an adlayer of CH3O on Rh(100) (1.16 nm² cell) was studied in optB88-vdW//rev-vdW-DF2, where its average formation energy per adsorbate at a coverage of 8.6 nm⁻², relative to gas-phase CH$_4$, H$_2$O and H$_2$ equals 0.82 eV and its average formation energy per adsorbate at a coverage of 10.3 nm⁻², relative to gas-phase CH$_4$, H$_2$O and H$_2$ equals 1.07 eV.

Ge-doped BAs (F-43m, 5.7×10²⁰ cm⁻³, 1.56% of B sites substituted) (periodic array of neutral dopants, at the undoped r2SCAN lattice, no spin-orbit coupling) was studied in LAK on r2SCAN geometries (remark: the same calculation in HSE06 missed its lab check), where its optical effective mass m*$_{opt}$ from rigidly filling the undoped host's conduction band with as many electrons equals 0.335 m_0 and its bare plasma frequency ω$_p$ of the pristine host under rigid-band n-type doping to the same carrier density equals 1.53 eV.

Within HSE06 ΔSCF on r2SCAN geometries, an In atom (with a share of the trapped electrons; neighbours O at 2.15, 2.21, 2.34 and 2.45 Å; nearest metal Ga at 3.07 Å; 3.48 Å from the defect) at an O vacancy holding one H (charge -1; as H on metal; the missing O was bonded to 2 In and 1 Ga; nearest metals Ga at 1.8 Å, In at 2.0 Å, In at 2.4 Å, In at 3.4 Å and In at 3.5 Å) in amorphous oxide of In and Ga in the atomic ratio 2:1 (remark: not checked against measurements; a learned potential made the glass; it may ionize in a larger cell; metals trap two of the electrons, and in HSE06 such forms are almost never as stable as charge +1; includes a lasting rearrangement of the glass; without the cell's charged background, about 0.2 eV higher per unit of positive charge) is found to have an indium 3d core-level binding energy minus its mean value in the film without defects of -0.74 eV.

Within HSE06, the Li-Zn pair (Li$_\text{Zn}$–Zn$_\text{Ga}$) in IGZO [P2/m, no. 10] (Ga and Zn ordered in rows, charge +1, spin 3/2, about C1 symmetry, nucleus: O with 1 Ga at 1.91 Å, 1 Li at 1.97 Å and 1 Zn at 2.03 Å, with the most spin) is found to have a smallest-magnitude principal value of the ¹⁷O hyperfine tensor of 25.0 MHz, an oxygen-17 hyperfine interaction tensor eigenvalue with the middle absolute value of 25.5 MHz, a largest-magnitude principal value of the ¹⁷O hyperfine tensor of -101 MHz and a core-polarization contribution to the ¹⁷O isotropic hyperfine coupling constant of 35.9 MHz.

an As vacancy with 2 added F near the interface of Al$_2$O$_3$ on As-terminated GaAs(001) (0.7 Å into the GaAs from interface 1, the upper As-terminated (001) face of GaAs against Al2O3) was studied in r2SCAN (remark: one site in one model; the defect moves or rebonds away from this site; includes a wider rearrangement of the stack; not checked against measurements), where its E$_{bind}$(2 F) referenced to free atoms, positive for binding, q = +1 for both initial and final states equals 13.21 eV, its E$_{bind}$(2 F) referenced to free atoms, positive for binding, q = 0 for both initial and final states equals 12.10 eV and its binding energy w.r.t. 2 gas-phase F atoms (positive when bound), Fermi level at the valence band edge of GaAs equals 12.99 eV.

Antisite mixing between the sublattices of ScAl [Pm-3m, no. 221] (long-range order parameter 0.75, where 1 is ordered and 0 random, begun with parallel moments) was studied in PBEsol (remark: relaxed without spin), where its RMS atomic displacement from lattice sites equals 0.25 Å and its ε$_{max}$, largest principal strain against the volume-matched perfect crystal, in any cell, ±2 pp equals 2.4 %.

Within HSE06 on r2SCAN geometries, an O atom (bonded to 3 In and 1 Zn; 3.76 Å from the defect) (the higher in coupling of 2 such) at interstitial H (charge -1; as a hydroxyl; nearest metals Zn at 2.3 Å, Zn at 2.4 Å, Ga at 2.7 Å, Zn at 2.9 Å and Ga at 3.0 Å) in amorphous indium gallium zinc oxide with an atomic ratio of In:Ga:Zn = 2:1:3 (remark: such values missed their lab check; a learned potential made the glass; it may ionize in a larger cell; metals trap two of the electrons, and in HSE06 such forms are almost never as stable as charge +1) is found to have a ¹⁷O quadrupolar coupling constant C_Q of 2.53 MHz.

Within LAK on r2SCAN geometries, an O atom (bonded to 1 In and 2 Ga; 2.94 Å from the defect) at an O vacancy holding one H (charge -1; as H on metal; the missing O was bonded to 1 In and 2 Ga; nearest metals Ga at 1.7 Å, In at 2.0 Å, Ga at 3.0 Å, Ga at 3.5 Å and Ga at 3.5 Å) in amorphous In-Ga oxide (In:Ga = 1:1) (remark: such values missed their lab check; a learned potential made the glass; it may ionize in a larger cell; metals trap two of the electrons, and in HSE06 such forms are almost never as stable as charge +1; includes a lasting rearrangement of the glass) is found to have a ¹⁷O quadrupolar coupling constant C_Q of -2.15 MHz.

An O atom (bonded to 3 In and 1 Zn; 3.78 Å from the defect) at interstitial H (charge +1; as a hydroxyl; nearest metals In at 2.5 Å, Zn at 2.5 Å, Zn at 2.8 Å, In at 2.9 Å and In at 3.0 Å) in amorphous indium gallium zinc oxide with an atomic ratio of In:Ga:Zn = 3:2:1 was studied in LAK on r2SCAN geometries (remark: such values missed their lab check; a learned potential made the glass), where its ¹⁷O quadrupolar coupling constant C_Q equals 2.64 MHz.

Within RPBE//r2SCAN+rVV10, the reaction SiH2(NEt2)2 → SiH2(NEt2)* + NEt2* (dissociative adsorption) on unpassivated TiN(100) surface (1.16 nm² cell) (remark: not checked against measurements; its electronic state is in doubt) is found to have a reactant adsorption energy (negative if bound) of 0.22 eV and an E$_{rxn}$ (product vs. separated reactants) of 1.16 eV.

B on C's site with added H near the SiO$_2$/4H-SiC(11-20) interface (2.2 Å into the 4H-SiC from interface 1) was studied in HSE06 (remark: one site in one model), where its net spin magnetic moment in charge state +1 equals 1 μ_B and its Hirshfeld spin on the main spin-bearing atom, B, q = +1 equals 0.27 μ_B.

HCOOH* → HCOO* + H* on Ru(0001) with 0.6 p-cymene molecules per nm² preadsorbed (1.59 nm² cell, cymene: p-cymene) was studied in RPBE//rev-vdW-DF2 (remark: the clean surface's cell may differ in width), where its transition-state destabilisation relative to the clean surface, both energies referenced to the gas (positive = less stable) equals 0.05 eV.